DFT results

Compound	Space group	Method	Result
CoGeTeO6	P-31c, #163	r²SCAN+U	root mean square atomic displacement (Co, ∥ c, 298 K) 0.076 Å; Co RMS displacement ⊥ c at 298 K 0.071 Å; root mean square atomic displacement (Ge, ∥ c, 298 K) 0.069 Å; Ge RMS displacement ⊥ c at 298 K 0.054 Å; root mean square atomic displacement (Te, ∥ c, 298 K) 0.062 Å; Te RMS displacement ⊥ c at 298 K 0.050 Å
ScAuGe	P63mc, #186	r2SCAN	root mean square atomic displacement (Sc, ∥ c, 298 K) 0.086 Å; Sc RMS displacement ⊥ c at 298 K 0.087 Å; root mean square atomic displacement (Au, ∥ c, 298 K) 0.099 Å; Au RMS displacement ⊥ c at 298 K 0.087 Å; root mean square atomic displacement (Ge, ∥ c, 298 K) 0.082 Å; Ge RMS displacement ⊥ c at 298 K 0.080 Å
Sr2GeO4	I4/mmm, #139	r2SCAN	root mean square atomic displacement (Sr, ∥ c, 298 K) 0.064 Å; Sr RMS displacement ⊥ c at 298 K 0.074 Å; root mean square atomic displacement (Ge, ∥ c, 298 K) 0.056 Å; Ge RMS displacement ⊥ c at 298 K 0.054 Å; root mean square atomic displacement (O, ∥ c, 298 K) 0.077 Å; O RMS displacement ⊥ c at 298 K 0.079 Å
GaSCl	Pmn21, #31	r²SCAN+rVV10	Ga a-axis RMS displacement at 298 K 0.099 Å; square root of the b-axis mean-square displacement of Ga at 298 K 0.124 Å; root mean square atomic displacement (Ga, ∥ c, 298 K) 0.106 Å; S a-axis RMS displacement at 298 K 0.095 Å; square root of the b-axis mean-square displacement of S at 298 K 0.122 Å; root mean square atomic displacement (S, ∥ c, 298 K) 0.104 Å